Computed values

When Cs$_{6}$H$_{4}$IBr (#12) is calculated with AM05 (remark: doubtful: it includes the strain energy of another functional's geometry), the E$_{mix}$ (ref. Cs$_{3}$H$_{2}$Br and Cs$_{3}$H$_{2}$I, both P-3m1) is 2.365 meV/atom.